First-principles data

We ran r2SCAN+D3(BJ) on Sc2MgBr6 (C2/m) and found that its average spacing between neighboring layers is 6.396 Å.
We ran r2SCAN+D3(BJ) on copper(II) tetracyanidoborate (C2/m) and found that its average spacing between neighboring layers is 5.900 Å.
We ran HSE06+D3 on ZrSn2S2Se4 (C2/m) and found that its average spacing between neighboring layers is 6.300 Å.
We ran r2SCAN+D3(BJ) on NbAsSe5 (P2_1/m) and found that its average spacing between neighboring layers is 8.259 Å.
When Bi2Sb4Se4Te5 (Cm) is calculated with r2SCAN+D3(BJ), the average spacing between neighboring layers is 10.10 Å.
When SnZrSe4 (P2/c) is calculated with HSE06+D3, the average spacing between neighboring layers is 6.393 Å.
We ran r2SCAN+rVV10 on CoTeBr (C2/m) and found that its average spacing between neighboring layers is 6.010 Å.
When TiZrSe2Te2 (Pm) is calculated with r2SCAN+D3(BJ), the average spacing between neighboring layers is 6.481 Å.
When Sn2TaS4Se2 (Cm) is calculated with rVV10, the average spacing between neighboring layers is 5.923 Å.
When Zr2Sn2S7Se (Pm) is calculated with HSE06+D3, the average spacing between neighboring layers is 6.098 Å.
When VPt3S2Se6 (Pm) is calculated with rVV10, the average spacing between neighboring layers is 5.328 Å.
We ran r2SCAN+D3(BJ) on NbZrTe4 (C2/m) and found that its average spacing between neighboring layers is 6.771 Å.
We ran r2SCAN+D3(BJ) on Ga6Te3SeS2 (Cm) and found that its average spacing between neighboring layers is 7.477 Å.
We ran r2SCAN+D3(BJ) on YClBr2 (C2/m) and found that its average spacing between neighboring layers is 6.342 Å.
We ran r2SCAN+D3(BJ) on In2SSe2 (C2/m) and found that its average spacing between neighboring layers is 10.09 Å.
We ran r2SCAN+rVV10 on SnGeS3 (P2_1/c) and found that its average spacing between neighboring layers is 7.032 Å.
We ran r2SCAN+rVV10 on GeBiTe3 (P2_1/m) and found that its average spacing between neighboring layers is 10.28 Å.
When SnHf2S5Se (Cm) is calculated with r2SCAN+D3(BJ), the average spacing between neighboring layers is 6.011 Å.
We ran HSE06+D3 on HBiSe2O6 (Cc) and found that its average spacing between neighboring layers is 7.215 Å.
We ran HSE06+D3 on bismuth selenide iodide (P2_1/m) and found that its average spacing between neighboring layers is 6.923 Å.
When Mo2SSeTe2 (Cm) is calculated with HSE06+D3, the average spacing between neighboring layers is 6.856 Å.
When AlB3N2P2 (Cm) is calculated with HSE06+D3, the average spacing between neighboring layers is 6.296 Å.
When N2SI2 (P21/c) is calculated with r2SCAN+D3(BJ), the average spacing between neighboring layers is 3.593 Å.
We ran r2SCAN+D3(BJ) on a sheet of CeH2P2O6 (P-3m1) (3 layers) (remark: doubtful) and found that its average spacing between neighboring layers is 5.314 Å.
When Hf2VSnS8 (P2/m) is calculated with r2SCAN+D3(BJ), the average spacing between neighboring layers is 5.860 Å.
When Sn3Ge2S2Se8 (Cm) is calculated with HSE06+D3, the average spacing between neighboring layers is 6.294 Å.
We ran r2SCAN+D3(BJ) on WTaO4 (Cm) and found that its average spacing between neighboring layers is 4.922 Å.
We ran r2SCAN+rVV10 on MoTiSeTe3 (C2/m) and found that its average spacing between neighboring layers is 6.686 Å.
We ran r2SCAN+D3(BJ) on ZrHf3Se6Te2 (Cm) and found that its average spacing between neighboring layers is 6.409 Å.
We ran r2SCAN+D3(BJ) on CoTaTe2 (P2_1/c) and found that its average spacing between neighboring layers is 7.379 Å.
We ran HSE06+D3 on HfSn3S5Se3 (Pm) and found that its average spacing between neighboring layers is 6.223 Å.
We ran r2SCAN+rVV10 on TiMnSe4 (C2/m) and found that its average spacing between neighboring layers is 5.994 Å.